| Formula | Symmetry | System | Theory | Remark | Formation energy per atom [eV/atom] | measured |
|---|---|---|---|---|---|---|
| InIrF6 | R-3m, #166 | - | PBEsol | - | -1.7 | - |
| Ni3TaSi5 | Imm2, #44 | - | LAK | doubtful: it includes the strain energy of another functional's geometry | -0.2 | - |
| SrTlF3 | Pm-3m, #221 | - | PBEsol | doubtful: two programs disagree under PBEsol | -2.9 | - |
| GaNi6Mn | P4/mmm, #123 | - | LAK | doubtful | -0.2 | - |
| SrZrF6 (strontium hexafluorozirconate) | Fm-3m, #225 | - | HSE06 | doubtful: it includes the strain energy of another functional's geometry | -4.0 | - |
| NiPtRhCo | Pmmm, #47 | - | OFR2 | doubtful: it includes the strain energy of another functional's geometry | 0.0 | - |
| HgSr2Ge | Pm-3m, #221 | - | PET-OMAD-S (machine-learned potential) | - | -0.5 | - |
| GaBAs2 | Aem2, #39 | - | r²SCAN+rVV10 | - | 0.3 | - |
| Zr3Ir2Si4 | C2/m | - | r²SCAN | - | -1.0 | - |
| Pt3Pd3Cr2 | Fmmm, #69 | ferromagnetic | HSE06 | doubtful: it includes the strain energy of another functional's geometry | -0.3 | - |
| CuCs5As2 | R-3m, #166 | - | PBEsol | - | -0.3 | - |
| Cu2AgCo | P2/m, #10 | - | MACE-MPA-0 (machine-learned potential) | - | 0.3 | - |
| Nb2ScO6 | P-1, #2 | - | r²SCAN | - | -3.2 | - |
| C8H4I2O2 | C2/c, #15 | - | rVV10 | - | -0.1 | - |
| Co8Ru4W2AlNb | I4mm, #107 | - | PBEsol | - | -0.1 | - |
| MnBeS2 | I-42d, #122 | - | LDA | - | -0.8 | - |
| Al2AuCo2IrMn2 | Imma, #74 | - | SCAN+rVV10 | doubtful: it includes the strain energy of another functional's geometry | -0.6 | - |
| Sr2Mg2SiSn | P2_1/m, #11 | - | vdW-DF-cx | doubtful: it includes the strain energy of another functional's geometry | -0.6 | - |
| NbCoSi | Imma | - | PBEsol | - | -0.7 | - |
| Ti2PSn | P6_3/mmc, #194 | - | r²SCAN | - | -0.9 | - |
| Mg3Hg2ZnTe6 | Cm | - | PBEsol | - | -0.5 | - |
| cubic Laves phase Rh2Pu | - | - | SOGGA | - | -0.6 | formation enthalpy = -180 kJ/mol (298 K, Knudsen effusion mass spectrometry) |
| Al5CoAg4 | P4/mmm, #123 | - | rMS-RPBEl | doubtful: it includes the strain energy of another functional's geometry | -0.2 | - |
| NbTiBa2O6 | P4/mmm, #123 | - | r²SCAN+rVV10 | doubtful: it includes the strain energy of another functional's geometry | -3.3 | - |